| Formula | Symmetry | Method | Result |
|---|---|---|---|
| MgGa2SnAs4 | I-42m | r2SCAN+rVV10 | mh (∥ ab) 0.44 m₀; hole effective mass along [001] 0.46 m₀ |
| Cs2Li2ZrTe4 (cesium lithium zirconium telluride) | C222 | r2SCAN+rVV10 | b-axis hole effective mass 0.63 m₀; hole effective mass along [001] 0.80 m₀; hole effective mass along a 1.0 m₀ |
| C8H13Br2NO4 | P21 | r2SCAN+rVV10 | effective mass of holes in a direction inclined at 26° to [101] 8.7 m₀; b-axis hole effective mass 12 m₀; effective mass of holes in the [10−1] direction 27 m₀ |
| LiSrYS3 (lithium strontium yttrium sulfide) | C2/m | DFT-r2SCAN | effective mass of holes in a direction inclined at 17° to [101] 0.68 m₀; effective mass of holes in a direction inclined at 21° to [10−1] 2.4 m₀; b-axis hole effective mass 4.7 m₀ |
| BaAgI3 (barium silver iodide) | C2/m | r2SCAN+rVV10 | b-axis hole effective mass 0.40 m₀; effective mass of holes in a direction inclined at 20° to [101] 1.7 m₀; effective mass of holes in a direction inclined at 33° to [10−1] 2.8 m₀ |
| K3HgF7 (potassium mercury fluoride) | Cm | DFT-r2SCAN | m* of holes at 15° from the a-axis 9.9 m₀; b-axis hole effective mass 9.9 m₀ |
| Na2PdS2 (sodium palladium sulfide) | Cmc21 | DFT-r2SCAN | hole effective mass along a 1.3 m₀; hole effective mass along [001] 3.1 m₀; b-axis hole effective mass 3.5 m₀ |
| CsCeSnSe3 | P21/m | r2SCAN+rVV10 | b-axis hole effective mass 23 m₀ |
| C16H14N4O4 | P-1 | r2SCAN+rVV10 | m* of holes at 5° from the a-axis 7.4 m₀ |
| LiMn3Al2O12H6 | C2/m | r2SCAN+U+rVV10 | b-axis hole effective mass 13 m₀; hole effective mass along a 24 m₀ |
| MoTlH2Br8 | P-1 | r2SCAN+U+rVV10 | effective mass of holes in the [01−1] direction 0.30 m₀; m* of holes at 3° from the a-axis 5.7 m₀ |
| InAt | Cmcm | r2SCAN+rVV10 | hole effective mass along [001] 0.11 m₀; hole effective mass along a 0.41 m₀; b-axis hole effective mass 0.67 m₀ |